Computed values

DFT-r2SCAN gives a HfTaRu2(110) slab (No. 225) an E_surf of 2.08 J m-2.

DFT-r2SCAN gives the (101) surface of Ra3GeO5 (I4/mcm) an E_surf of 0.69 J m-2.

DFT-r2SCAN gives a CaV2O6(311) slab (No. 60) an E_surf of 0.71 J m-2.

DFT-r2SCAN gives an Y2NiAl4Ge2(001) slab (No. 139) (spin-paired calculation) an E_surf of 1.15 J m-2.